Calculated properties

We ran r2SCAN on TiMnMgS4 (0 0 1) (space group Imma, orthorhombic) and found that its vacuum work function is 6.49 eV.

We ran r2SCAN on Ta4SiB (2 2 1) (space group P4/mcc, tetragonal) and found that its vacuum work function is 4.13 eV.

We ran r2SCAN on NiMg4Sr (1 0 1) (space group Pmma, orthorhombic) (treated as non-magnetic) and found that its vacuum work function is 3.03 eV.

When Ga4Te (1 2 1) (space group I4/m, tetragonal) is calculated with PBEsol, the vacuum work function is 4.43 eV.

When Ga2Zn2Pr (1 1 0) (space group I4/mmm, tetragonal) is calculated with r2SCAN, the vacuum work function is 3.86 eV.

We ran r2SCAN on WV4Ti (1 0 0) (space group F-43m, cubic) and found that its vacuum work function is 3.69 eV.

We ran r2SCAN+rVV10 on Ru2Si (0 1 3) (space group Pnma, orthorhombic) and found that its vacuum work function is 4.90 eV.

We ran r2SCAN on the (0001) surface of Li2SrZn2Ge2 (space group R-3m) and found that its vacuum work function is 2.75 eV.

When Mo2VTi2 (10-14) (space group R-3m, rhombohedral) is calculated with r2SCAN, the vacuum work function is 3.52 eV.

When Be2Ta3 (3 0 1) (space group P4/mbm, tetragonal) is calculated with r2SCAN, the vacuum work function is 4.26 eV.

When Pb3La7O2 (0 1 0) (space group Cmmm, orthorhombic) is calculated with r2SCAN+rVV10, the vacuum work function is 2.87 eV.

We ran r2SCAN on Os2Mo3C (1 0 0) (space group P4132, cubic) and found that its vacuum work function is 4.52 eV.